Computed values

[GGA-PBEsol] hexagonal IrRhCu6 (space group P-6m2, no. 187), under biaxial strain of +0.8% in the (0001) plane: density of states N(E) averaged over approximately E_F ± 0.2 eV = 0.904 states/eV per atom, average in-plane stress (tensile positive) = 2.856 GPa
[rev-vdW-DF2] monoclinic SnPbBr4 (space group P2/m, no. 10), applied [010]–[001] shear of +5.4%: E(ε) − E(0) = 3.284 meV per atom, shearing stress (τ) = 0.566 GPa
[GGA-PBE] rhombohedral MgHgSeTe (space group R3m, no. 160) (remark: doubtful: the gap is so narrow that the bands may be inverted): hole effective mass (harmonic mean over directions) = 0.077 mₑ
[r2SCAN meta-GGA] HfTiS2Se2, sheet, uniaxial Δa/a_0 = +0.8%, with a the shortest lattice vector: E_vac − E_VBM = 5.85 eV
[MACE-MPA-0 (machine-learned potential)] orthorhombic GaAlBN3 (space group C222_1, no. 20) (remark: without LO-TO splitting): ω_max(Γ) = 859 cm-1
[DFT-LDA] tetragonal PbSrSn2O6 (space group P4/mmm, no. 123) (remark: doubtful): hole effective mass (harmonic mean over directions) = 1.311 mₑ
[r2SCAN meta-GGA] hexagonal Nb2SSe3 (space group P-6m2, no. 187), under biaxial strain of +1% in the (0001) plane: calculated energy gap = 0.00 eV
[PET-OMat-S+D3(BJ) (machine-learned potential)] cubic CaF2 (space group Fm-3m, no. 225), under biaxial strain of -1% in the (001) plane: E(ε) − E(0) = 1.551 meV per atom, average in-plane stress (tensile positive) = -1.839 GPa
[PBE+D3(BJ)] W3MoSe5Te3 (space group Pm), +5.4% shear strain between [010] and [001] (remark: doubtful): effective mass of electrons = 0.52 mₑ
[GGA-PBEsol] Ga3Al2As5 (space group R3m): effective mass of electrons = 0.05 mₑ
[r2SCAN meta-GGA] zinc-blende CuCl (space group F-43m), +4.5% uniaxial strain along [110]: E(ε) − E(0) = 3.004 meV per atom, uniaxial tensile stress (negative in compression) = 1.298 GPa
[GGA-PBEsol] MgPbS2 (space group Pmmn), +1% uniaxial strain along [100]: longest S–neighbour distance in the first coordination sphere = 3.045 Å, mean lateral strain ε_lat = -0.279 %
[PET-OMat-S (machine-learned potential)] VTi2ZrN4 (space group P2/m), +1% biaxial strain in the (010) plane: E(ε) − E(0) = 2.839 meV per atom, average in-plane stress (tensile positive) = 4.491 GPa
[PET-OMat-S (machine-learned potential)] orthorhombic GdPt2AgZn2 (space group Imm2, no. 44): formation enthalpy = -0.69 eV atom⁻¹
[r2SCAN meta-GGA] trigonal GaB2PAs2 (space group P3m1, no. 156): cell volume per atom = 15.8 Å3/atom
[LDA (VWN)] trigonal SnReSSe3 (space group P3m1, no. 156): density of states N(E) averaged over approximately E_F ± 0.2 eV = 0.577 states/eV per atom
[LAK] zinc-blende GaAs (space group F-43m): formation enthalpy = -0.49 eV atom⁻¹ [lab value: formation enthalpy = -17 kcal/mol (298 K)]
[MS2] monoclinic ZrGeSi2O8 (space group C2/m, no. 12): effective mass of electrons = 0.86 mₑ
[GGA-PBEsol] hexagonal CaPd5 (space group P6/mmm, no. 191), applied [11-20]–[0001] shear of +0.75%: calculated energy gap = 0.00 eV
[rev-vdW-DF2] hexagonal WSeTe (space group P-6m2, no. 187): cell volume per atom = 22.9 Å3/atom
[GGA-PBEsol] orthorhombic ThReB4 (space group Cmmm, no. 65): density of states N(E) averaged over approximately E_F ± 0.4 eV = 0.283 states/eV per atom
[GGA-PBEsol] monoclinic K2LaLuTe4 (space group C2/m, no. 12): formation enthalpy = -1.38 eV atom⁻¹
[GFN1-xTB (tight binding)] Cu2BrI (space group P3m1): calculated direct gap E_g,dir = 2.306 eV
[r2SCAN meta-GGA] SnWO5 (space group I4mm): cell volume per atom = 18.5 Å3/atom